crystal & space group & system & functional & remark & energy of substitution [eV] \\
\hline
SrH$_{4}$O$_{2}$Cl$_{2}$ & #15 & S at the Cl position, 1 out of 8 & HSE06+D3(BJ) & doubtful: it includes the strain energy of another functional's geometry & 3.18 \\
Au$_{9}$AgIn$_{2}$ & #123 & Ni at the Au position (site 2 of 4), 1 out of 18 & GGA-PBEsol & - & 0.16 \\
LiNbO3-type ZnSnO$_{3}$ & - & Sc at the Sn position, 1 out of 8 & r2SCAN+D3(BJ) & - & -2.89 \\
MgLa2Al7 & P-4m2 & Si substituting for Al (site 2 of 5), 1 in 28 & MS1 & doubtful: it includes the strain energy of another functional's geometry & 0.62 \\
ZrMoN$_{2}$ & #187 & F at the N position (next to 3 Mo and 2 Zr), 1 out of 16 & HSE & - & -3.07 \\
Yb$_{2}$InGe$_{2}$ & #127 & Al at the In position, 1 out of 6 & GGA-PBEsol & doubtful: two programs disagree under PBEsol & 0.00 \\
cubic Mg$_{2}$Ge & - & Cl at the Ge position, 1 out of 16 & optB88-vdW & doubtful: it includes the strain energy of another functional's geometry & 0.19 \\
B3Si & Imma & V substituting for Si (site 1 of 2), 1 in 8 & r²SCAN & - & 2.34 \\
Mo2C & P-31m & Ag substituting for Mo, 1 in 18 & TM & doubtful: it includes the strain energy of another functional's geometry & 2.52 \\
TaNO & #12 & Bi at the Ta position (next to 4 N and 2 O), 1 out of 16 & GGA-PBEsol & - & 7.13 \\
Bi2Sb2Te3 & R-3m & Pb substituting for Bi, 1 in 8 & MS1 & doubtful: it includes the strain energy of another functional's geometry & 0.30 \\
In$_{2}$GaAl$_{3}$P$_{6}$ & #6 & Sn at the In position (site 2 of 2), 1 out of 4 & GGA-PBEsol & - & 1.04 \\
InBi & P63mc & Sn substituting for Bi, 1 in 18 & r²SCAN & - & 0.34 \\
Ag$_{2}$HgGeSTe$_{3}$ & #8 & Cl at the S position, 1 out of 4 & GGA-PBEsol & doubtful & -0.02 \\
GaAl$_{5}$As$_{5}$Sb & #156 & Se at the Sb position, 1 out of 4 & r²SCAN & doubtful & -0.58 \\
InGa$_{5}$Sb$_{6}$ & #1 & Cd at the In position, 1 out of 4 & HSE & doubtful & 0.61 \\
Cr3Ta2NbC6 & P3m1 & Si substituting for C (site 5 of 6), 1 in 24 & GGA-PBEsol & - & 0.51 \\
La6Sn2NO & Fm-3m & Ga substituting for Sn, 1 in 8 & PET-OMat-S (machine-learned potential) & - & 0.76 \\
Na$_{2}$GaI$_{3}$ & #71 & S at the I position (site 2 of 2), 1 out of 27 & r²SCAN & - & 1.29 \\
K$_{2}$HfTaO$_{6}$ & #225 & La at the K position, 1 out of 8 & GGA-PBEsol & - & -7.97 \\
AuCu$_{2}$InSn$_{4}$ & #164 & Pt at the Cu position, 1 out of 8 & MACE-MPA-0 (machine-learned potential) & - & -1.19 \\
Mg$_{4}$Pd$_{2}$Sn$_{5}$ & #10 & Cd at the Sn position (site 2 of 3), 1 out of 15 & PET-OMat-S (machine-learned potential) & - & 0.06 \\
Hf2VC3 & I4/mmm & P substituting for C (next to 2 Hf and 4 V), 1 in 15 & HSE & - & -1.10 \\
Pd$_{2}$Au$_{5}$Zn & #55 & Ga at the Au position (site 3 of 3), 1 out of 20 & HSE & - & -1.07 \\
Zn2SnSiAs4 & I-4 & Cu substituting for Zn (site 1 of 2), 1 in 8 & LDA & doubtful: it includes the strain energy of another functional's geometry & 0.86 \\
Ti$_{5}$Ge$_{3}$ & #193 & Ni at the Ge position, 1 out of 12 & MACE-MPA-0 (machine-learned potential) & - & 1.44 \\
LaAuS2 & Pnnm & Cl substituting for S, 1 in 16 & GGA-PBEsol & - & 0.54 \\
Li$_{3}$NbO$_{4}$ & #217 & Au at the Nb position, 1 out of 4 & r²SCAN & - & 11.20 \\
AgAl$_{7}$ & #225 & Cd at the Ag position, 1 out of 4 & r²SCAN & - & 0.45 \\
ZnBr$_{2}$ & #122 & Cd at the Zn position, 1 out of 10 & r²SCAN & - & 0.16 \\
ScIn$_{4}$Ga$_{3}$N$_{8}$ & #8 & Cd at the In position (site 2 of 4), 1 out of 8 & HSE & doubtful: it includes the strain energy of another functional's geometry & 2.79 \\
YIr4B4 & P42/n & S substituting for B, 1 in 16 & MACE-MPA-0 (machine-learned potential) & - & 1.32 \\